Calculated properties

We ran PBE+D3(BJ) on antimony sulfobromide [Pnma, #62] and found that its theoretical electronic band gap is 1.63 eV. Measurements on it find an optical gap of 2.22 eV (optical absorption).
When a neutral Zr antisite on the Hf site (ZrHf) (site 2 of 2) in ordered Hf₀.₇₅Zr₀.₂₅O₂ [I-42m, #121] (supercell size: 24 atoms) is calculated with HSE06@PBE, the theoretical largest Eg near the Fermi energy is 6.338 eV and the theoretical energy separation between the highest filled and lowest empty states is 6.338 eV.